Lu3InN (Pm-3m), on the lattice of Sc3InN by DFT-r2SCAN → DOS within ~0.2 eV of EF 0.310 states/eV per atom, free-carrier plasma energy averaged over all directions 3.741 eV, directionally averaged resistivity–mean free path product 19.42 10⁻¹⁶ Ω m²
Fr3CsPt2H4 (Amm2) by r2SCAN+SOC → atomic volume 27.3 Å^3/atom